First-principles data

When the cubic CsPbBr3(100)/orthorhombic Ba3P4(010) heterojunction is calculated with r2SCAN+rVV10 with HSE06 band edges, the VBO (CsPbBr3 relative to Ba3P4) is -0.39 eV.
When the hexagonal AlN(10-10)/wurtzite-stannite Cu2HgSiS4(110) heterojunction is calculated with r2SCAN+rVV10 with HSE06 band edges, the VBO (AlN relative to Cu2HgSiS4) is -1.92 eV and the CBO (AlN relative to Cu2HgSiS4) is 2.09 eV.
When the cubic GeTe(100)/tetragonal Cu2HgSiTe4(001) heterojunction is calculated with r2SCAN+rVV10 with HSE06 band edges, the VBO (GeTe relative to Cu2HgSiTe4) is 0.31 eV and the CBO (GeTe relative to Cu2HgSiTe4) is -0.10 eV.
When the rhombohedral InSe(0001)/trigonal CaZn2P2(0001) heterojunction is calculated with r2SCAN+rVV10 with HSE06 band edges, the VBO (InSe relative to CaZn2P2) is -1.41 eV and the CBO (InSe relative to CaZn2P2) is -1.79 eV.
We ran r2SCAN+rVV10 with HSE06 band edges on the cubic Cu3NbS4(110)/orthorhombic LaFeO3(100) heterojunction and found that its VBO (Cu3NbS4 relative to LaFeO3) is 1.35 eV and its CBO (Cu3NbS4 relative to LaFeO3) is 0.27 eV.
When the cubic La2O3(110)/orthorhombic Sb2S3(100) heterojunction is calculated with r2SCAN+rVV10 with HSE06 band edges, the VBO (La2O3 relative to Sb2S3) is -1.25 eV and the CBO (La2O3 relative to Sb2S3) is 1.88 eV.
When the cubic CaTe(100)/cubic BaSnO3(100) heterojunction is calculated with r2SCAN+rVV10 with HSE06 band edges, the VBO (CaTe relative to BaSnO3) is 2.49 eV and the CBO (CaTe relative to BaSnO3) is 1.93 eV.
When R-3m KErS2(10-11) on I-42d ZnGeP2(110) is calculated with r2SCAN+rVV10 with HSE06 band edges (remark: 4f levels left out), the VBO (KErS2 relative to ZnGeP2) is -1.40 eV and the CBO (KErS2 relative to ZnGeP2) is -0.07 eV.
When the trigonal CaZn2P2(0001)/wolframite-type ZnWO4(010) heterojunction is calculated with r2SCAN+rVV10 with HSE06 band edges, the VBO (CaZn2P2 relative to ZnWO4) is 3.69 eV and the CBO (CaZn2P2 relative to ZnWO4) is 0.83 eV.
When the cubic MgAl2O4(100)/rhombohedral CuAlO2(01-12) heterojunction is calculated with r2SCAN+rVV10 with HSE06 band edges, the VBO (MgAl2O4 relative to CuAlO2) is -4.25 eV and the CBO (MgAl2O4 relative to CuAlO2) is -0.48 eV.
We ran r2SCAN+rVV10 on the cubic CdS(110)/tetragonal ZnSnP2(110) heterojunction (remark: not checked against measurements) and found that its VBO (CdS relative to ZnSnP2) is -0.93 eV and its CBO (CdS relative to ZnSnP2) is -0.71 eV.
When the cubic Cu3NbS4(110)/orthorhombic Ge2ON2(110) heterojunction is calculated with r2SCAN+rVV10 with HSE06 band edges, the VBO (Cu3NbS4 relative to Ge2ON2) is 1.20 eV and the CBO (Cu3NbS4 relative to Ge2ON2) is -0.68 eV.
We ran r2SCAN+rVV10 with HSE06 band edges on the tetragonal ZnSnAs2(110)/tetragonal AlInP2(112) [zincblende (110)] heterojunction, coincidence cell 3 (remark: not checked against measurements) and found that its VBO (ZnSnAs2 relative to AlInP2) is 0.78 eV and its CBO (ZnSnAs2 relative to AlInP2) is -0.76 eV.
Experiment gives the interface of CdS with CuInS2 a valence band offset of 0.6 eV (in size, core-level XPS). When P63mc CdS(11-20) on I-42d CuInS2(101) is calculated with r2SCAN+rVV10 with dielectric-dependent hybrid r2SCAN band edges (remark: this method missed its lab check), the VBO (CdS relative to CuInS2) is -1.32 eV and the CBO (CdS relative to CuInS2) is 0.24 eV.
When the B1 MgO(100)/monoclinic Ba2ZnO3(001) heterojunction is calculated with r2SCAN+rVV10 with HSE06 band edges, the VBO (MgO relative to Ba2ZnO3) is -0.20 eV and the CBO (MgO relative to Ba2ZnO3) is 2.03 eV.
When the tetragonal CuAlS2(101)/tetragonal CuGaS2(101) heterojunction, coincidence cell 3 is calculated with hybrid DFT (HSE06) (remark: this method missed its lab check), the VBO (CuAlS2 relative to CuGaS2) is -0.25 eV and the CBO (CuAlS2 relative to CuGaS2) is 0.69 eV.
When the monoclinic NdCuS2(110)/rhombohedral SrCN2(01-12) heterojunction is calculated with r2SCAN+rVV10 with HSE06 band edges (remark: 4f levels left out), the VBO (NdCuS2 relative to SrCN2) is 1.05 eV and the CBO (NdCuS2 relative to SrCN2) is -1.28 eV.
We ran r2SCAN+rVV10 with HSE06 band edges on the cubic CuI(100)/cubic InAs(100) heterojunction, coincidence cell 3 (remark: not checked against measurements) and found that its VBO (CuI relative to InAs) is 0.22 eV and its CBO (CuI relative to InAs) is 2.48 eV.
When the zinc-blende AgI(110)/tetragonal HgCdTe2(112) [zincblende (110)] heterojunction, coincidence cell 3 is calculated with r2SCAN+rVV10 (remark: not checked against measurements), the VBO (AgI relative to HgCdTe2) is -0.16 eV and the CBO (AgI relative to HgCdTe2) is 1.34 eV.
When the rhombohedral YOF(0001)/monoclinic Nb2O5(001) heterojunction is calculated with r2SCAN+rVV10 with HSE06 band edges, the VBO (YOF relative to Nb2O5) is 0.24 eV and the CBO (YOF relative to Nb2O5) is 2.79 eV.
We ran r2SCAN+rVV10 with HSE06 band edges on the cubic Y2Ti2O7(110)/orthorhombic ScAlN2(110) [wurtzite (10-10)] heterojunction and found that its VBO (Y2Ti2O7 relative to ScAlN2) is -1.67 eV and its CBO (Y2Ti2O7 relative to ScAlN2) is -1.37 eV.
We ran r2SCAN+rVV10 with HSE06 band edges on the tetragonal ZnSiAs2(101)/tetragonal ZnGeP2(101) heterojunction, coincidence cell 2 (remark: not checked against measurements) and found that its VBO (ZnSiAs2 relative to ZnGeP2) is 0.29 eV and its CBO (ZnSiAs2 relative to ZnGeP2) is 0.12 eV.
We ran r2SCAN+rVV10 with HSE06 band edges on the orthorhombic LaGaO3(100)/trigonal Si3N4(10-10) heterojunction and found that its VBO (LaGaO3 relative to Si3N4) is -2.17 eV and its CBO (LaGaO3 relative to Si3N4) is -2.81 eV.
When the cubic AlAs(110)/cubic CuBr(110) heterojunction is calculated with r2SCAN+rVV10 with HSE06 band edges (remark: not checked against measurements), the VBO (AlAs relative to CuBr) is 0.43 eV and the CBO (AlAs relative to CuBr) is 0.23 eV.